Simulation summary

- 8H hexagonal perovskite Ba₂CrTaO₆, T = 600 K: r2SCAN+U frequency below which heat is carried in 100 nm grains (50%) 66 cm-1, frequency below which heat is carried in 100 nm grains (90%) 320 cm-1
- monoclinic Mg₇Al₂₂O₄₀ (magnesium aluminum oxide) [Cm, No. 8]: r²SCAN strongest infrared line 472 cm-1, strongest infrared line's intensity 3924 km/mol, total infrared intensity 50148 km/mol, highest polar longitudinal frequency 924 cm-1
- orthorhombic CuPdF₅ (copper palladium fluoride) [Immm, No. 71]: PBEsol+U (remark: has imaginary modes) electronic permittivity 4.08, refractive index 2.02, birefringence 0.518, reflectance below the gap 0.114, electronic polarisability 11.4 Å³ per formula unit, highest polar longitudinal frequency 784 cm-1
- YHfSbO6 [P-31c], at 300 K: r²SCAN lattice thermal conductivity 8.6 W/(m K), isotopically pure lattice thermal conductivity 8.6 W/(m K), lattice thermal conductivity in 100 nm grains 5.0 W/(m K), lattice thermal diffusivity 3.6 mm²/s, isochoric heat capacity 2.38 MJ/(m³ K), heat capacity weighted anharmonic linewidth percent of frequency 1.2
- tetragonal AgAlGeO₄ [I-4, No. 82], CB electrons: HSE06 + spin-orbit coupling Seebeck coefficient at 600 K (doping 1e+18 per cm³) -469 μV/K, Seebeck coefficient at 600 K (doping 1e+19 per cm³) -275 μV/K, Seebeck coefficient at 600 K (doping 1e+20 per cm³) -107 μV/K
- tetragonal intermetallic Pt₂CuAl [P4/mmm, No. 123]: r²SCAN resistivity at 300 K 11.0 μΩ cm
- monoclinic Ag₂CdSiSe₃S [Cm, No. 8]: r2SCAN + spin-orbit coupling (remark: The undoped crystal's own electrons and holes change the coefficient by 10 μV/K or more up to 10¹⁸ per cm³ at 900 K, and the second set's often at heavier doping and lower temperature too. Those values hang on the gap, and on giving electrons and holes the same relaxation time. r2SCAN usually makes a gap too narrow. HSE06 gives these bands a gap of 1.51 eV) undoped Seebeck coefficient with scattering by density of states (600 K) -770 μV/K, undoped Seebeck coefficient with scattering by density of states (900 K) -506 μV/K
- orthorhombic IOF₃ [P2₁2₁2₁, No. 19]: r2SCAN+rVV10 highest phonon frequency 848 cm-1, highest longitudinal phonon frequency at gamma 848 cm-1, mean phonon frequency 296 cm-1, Debye temperature of the mean phonon frequency 567 K, widest phonon gap 75 cm-1, zero point energy 55.0 meV/atom
- CH3N4NaO2 [P21/c]: r2SCAN+rVV10 and r2SCAN hole Frohlich coupling 9.59, mean longitudinal polar phonon 54 meV
- tetragonal SmRuSi (samarium ruthenium silicide) [P4/nmm, No. 129]: r²SCAN highest phonon frequency 359 cm-1, mean phonon frequency 193 cm-1, Debye temperature of the mean phonon frequency 370 K, widest phonon gap 79 cm-1, zero point energy 35.8 meV/atom, isochoric specific heat at 298 K 0.245 J/(g K)
- Na2P2S6 [P21/m], holes: r2SCAN + spin-orbit coupling Seebeck coefficient at 600 K (doping 1e+18 per cm³) 774 μV/K, Seebeck coefficient at 600 K (doping 1e+19 per cm³) 575 μV/K, Seebeck coefficient at 600 K (doping 1e+20 per cm³) 377 μV/K, Seebeck coefficient at 600 K (doping 1e+21 per cm³) 181 μV/K
- alpha-PbO2-type ZnF₂, T = 300 K: r²SCAN frequency below which heat is carried in 100 nm grains (50%) 83 cm-1, frequency below which heat is carried in 100 nm grains (90%) 242 cm-1
- LaYCu2O2S2 [P4mm]: r²SCAN mean phonon frequency (La) 141 cm-1, mean phonon frequency (Y) 173 cm-1, mean phonon frequency (Cu) 88 cm-1, mean phonon frequency (O) 416 cm-1, mean phonon frequency (S) 220 cm-1
- SrBiO3 [R-3c], holes: HSE06 + spin-orbit coupling highest power factor over relaxation time (300 K) 0.55 ×10¹⁰ W/(m K² s), highest power factor over relaxation time (600 K) 1.4 ×10¹⁰ W/(m K² s), highest power factor over relaxation time (900 K) 1.5 ×10¹⁰ W/(m K² s)
- BaGeSe2 [Pmc21], at 300 K: r2SCAN+rVV10 frequency below which heat is carried (50%) 42 cm-1, frequency below which heat is carried (90%) 97 cm-1
- tetragonal SrMgSbF [P4/nmm, No. 129], T = 300 K: r²SCAN frequency below which heat is carried in 100 nm grains (50%) 65 cm-1, frequency below which heat is carried in 100 nm grains (90%) 230 cm-1